Computed values

We ran hybrid DFT (HSE06) on Bi2GeSe4 in R3m and found that its calculated least direct gap is 0.46 eV. When GdCo2 in Fd-3m is calculated with DFT (r2SCAN), the largest atomic moment is 7.41 μB, the magnetisation is 1.27 T, the size of the spin polarisation at Fermi level is 77 % and the lead of parallel spins over the best other order is -119 meV per magnetic atom. In experiments on GdCo2 (Fd-3m), the saturation magnetisation is 0.503 T (MgCu2 type, 298 K). We ran r2SCAN with the coupling to phonons on trigonal PrZn2P2 in No. 164 and found that its Sommerfeld coefficient γ in r2SCAN, with any correction for spin-orbit coupling is 6.05 mJ/(mol K²). When tetragonal Zr2NbSi2 in No. 127 (spin-orbit: if heavy) is calculated with phonons alone in r2SCAN, at 300 K, the phonon-limited resistivity at 300 K in r2SCAN, with any correction for spin-orbit coupling is 14.49 μΩ cm and the mean free path of electrons at 300 K in r2SCAN, with any correction for spin-orbit coupling is 13.9 nm. When the (11-20) rhombohedral CdInAsS surface in No. 160 is calculated with r2SCAN+rVV10, the ionization potential is 5.5 eV. We ran r2SCANh on trigonal Bi4GeSe7 in No. 164 and found that its calculated least direct gap is 1.23 eV, its density is 7.03 g/cm³ and its energy above competing phases is 26 meV/atom. When tetragonal silver tin diselenide in No. 141 is calculated with r2SCAN+rVV10, the bulk modulus is 71 GPa. When the (110) orthorhombic Bi2InTaO7 surface in No. 74 is calculated with DFT (r2SCAN) (remark: perhaps lowered by a distortion), the surface energy is 0.9 J/m². When orthorhombic Ca5Bi3O in No. 63 is calculated with hybrid DFT (HSE06), the energy of formation is -1.3 eV per atom. We ran DFT (r2SCAN) on tetragonal LaFe2P2 in No. 139 and found that its volume is 17 Å³ per atom. We ran DFT (r2SCAN) on hexagonal HfRu6P4 in No. 187 and found that its volume is 14 Å³ per atom. When monoclinic TbSCl in No. 14 (temperature: 300) is calculated with Boltzmann equation in r2SCAN+rVV10, the mean lattice thermal conductivity at 300 K by the Boltzmann equation in r2SCAN is 2.81 W/(m K), the lattice thermal conductivity in r2SCAN with dispersion forces at 300 K in the worst direction is 2.04 W/(m K), the ratio of the lattice thermal conductivity in r2SCAN with dispersion forces at 300 K in the best direction to that in the worst is 1.6, the mean width of the phonons, as a share of their frequency, in r2SCAN with dispersion forces at 300 K is 2.1 % and the share of the lattice thermal conductivity that is tunnelling between modes at 300 K by the Boltzmann equation in r2SCAN is 6.00 %. We ran r2SCAN with the gap of HSE06, with independent particles on BiGaTeO6 in P-31c and found that its film's extinction coefficient k at 633 nm is 0.00 and its film's refractive index n at 633 nm is 2.15. We ran r2SCAN with the gap of HSE06, with independent particles on Ni3(PO4)(P2O7) in P21/c (gap: HSE06, wavelength: 365, period: 100, width: 30, height: 150) and found that its film's refractive index n at 365 nm is 1.88 and its film's extinction coefficient k at 365 nm is 0.22. When monoclinic Ba5YO6 in No. 12 is calculated with DFT (r2SCAN), the product of λ and the phonons' mean square energy in r2SCAN, with any correction for spin-orbit coupling is 194 meV² and the logarithmic mean energy of the phonons that couple in r2SCAN, with any correction for spin-orbit coupling is 18.0 meV. We ran Boltzmann equation in r2SCAN+rVV10 on rhombohedral Sn8Te7S in No. 160 and found that its mean width of the phonons, as a share of their frequency, at 300 K by the Boltzmann equation in r2SCAN is 3.33 %. We ran Boltzmann equation in r2SCAN on pyrite-type zinc diselenide and found that its share of the lattice thermal conductivity that is tunnelling between modes at 300 K by the Boltzmann equation in r2SCAN is 21.44 %, its ratio of the best direction's lattice thermal conductivity to the worst's at 300 K by the Boltzmann equation in r2SCAN is 1.00, its lattice thermal conductivity in r2SCAN at 300 K in the worst direction is 1.43 W/(m K), its mean width of the phonons, as a share of their frequency, at 300 K by the Boltzmann equation in r2SCAN is 5.67 % and its mean lattice thermal conductivity at 300 K by the Boltzmann equation in r2SCAN is 1.43 W/(m K). When rhombohedral MgMnF6 in No. 148 is calculated with r2SCAN+U (remark: the magnetic order is undecided), the net moment is 0.4 μB per atom. When monoclinic hexaindium heptasulfide in No. 11 (wavelength: 850, thickness: 600, diameter: 5, bias: 1.2, gap: HSE06, bands: hse06, electron mobility: 2300, hole mobility: 1200) is calculated with a photodiode's simulation (drift-diffusion from r2SCAN+rVV10 and HSE06, with an input set by hand) (remark: with an input set by hand), the photodiode bandwidth is 65.97 GHz, the quantum efficiency at 850 nm is 65 %, the bandwidth-efficiency product is 43.03 GHz and the saturation current density is 49077.1 A/cm². We ran hybrid DFT (HSE06) on tetragonal silver thiogallate and found that its calculated least direct gap is 2.25 eV and its calculated band gap with spin-orbit coupling is 2.24 eV. When AgGaS2 (I-42d) is measured, the band gap is 2.7 eV (300 K, thermal gap) and the band gap is 2.73 eV. When Zr4BN3 in R-3m (spin-orbit: if heavy) is calculated with isotropic Eliashberg theory in r2SCAN, the superconducting temperature by isotropic Eliashberg theory is 10.0 K. We ran HSE06+D3 on RbNaTe in P4/nmm and found that its calculated band gap is 3.0 eV. When orthorhombic strontium trisulfide in No. 41 is calculated with rev-vdW-DF2, the density is 3.12 g/cm³ and the energy above competing phases is 22 meV/atom. When chalcopyrite silver gallium telluride is calculated with r2SCAN's bands fitted to HSE06's (with spin-orbit coupling), the band gap of the bands used, in HSE06 with spin-orbit coupling is 1.06 eV.